Calculated properties

Formula; Space group; System; Theory; Remark; ΔEf [eV]
scandium gallium aluminum sulfide Sc2GaAlS6; R3, No. 146; neutral missing Sc atom (site 2 of 2), 30-atom simulation cell, with respect to the elemental phases; BLYP; doubtful: it includes the strain energy of another functional's geometry; 7.59